## monoclinic HfO2 in P21/c, Ir on Hf's site, charge 0, spin 1/2, about C1 symmetry, nucleus: O with 1 Ir at 2.09 Å and 3 Hf at 2.17 to 2.29 Å, 2.09 Å from the atom with the most spin
DFT-HSE06 results
¹⁷O principal hyperfine coupling constant (smallest in magnitude): -4.46 MHz
¹⁷O A-tensor eigenvalue of intermediate magnitude: -5.95 MHz
oxygen-17 hyperfine interaction tensor eigenvalue farthest from zero: -26.7 MHz
core correction A<sub>1c</sub> to the ¹⁷O Fermi-contact hyperfine coupling: 4.50 MHz